Calculated properties

[HSE06-D3(BJ)//r2SCAN+rVV10] methylated amorphous SiO2 (a model of SiOCH), with 2.8 Si-CH3 and 1.4 OH per nm², reaction Hacac → acac* + H* (by O-H scission, opening one of the surface's Si-O bonds; Hacac = acetylacetone (enol)), 1.45 nm² cell (remark: r2SCAN+rVV10 missed its lab check on barriers; a lower path may exist; one patch of a glass that a learned potential made; the slab may have a lower form): activation barrier from the adsorbed state = 1.73 eV, transition-state energy relative to the separated reactants = 0.84 eV
[r2SCAN+rVV10] Hf0.5Zr0.5O2 in the antipolar Pbca structure with a cation-site Si doping level of 6.25%, film constrained in plane to the (111) net of the polar phase, biaxially strained by +3%, own lowest-energy orientation, alloy modeled by one Hf15Zr15Si2O64 SQS: CN_eff(O) = 3.1, mean bond length of oxygen atoms = 2.101 angstrom
[B2GP-PLYP-D3(BJ)//ωB97X-D3(BJ)] the gas-phase dissociative ionization e⁻ + NbBr → Nb + Br⁺ + 2 e⁻ (remark: not checked against measurements; includes a large, rough spin-orbit shift): thermochemical onset at 0 K = 15.68 eV
[r2SCAN+rVV10] clean (010) facet of α-MoO3, ligand transfer O* + PCl3 → O-PCl2* + Cl*, which hands Cl to a top Mo atom (originally bonded to 6 O), 1.29 nm² slab cell (remark: a structure isn't fully relaxed; its electronic state is in doubt; the slab may be too thin): new Cl–Mo bond length in the product = 2.34 angstrom, new P–O bond length in the product = 1.54 angstrom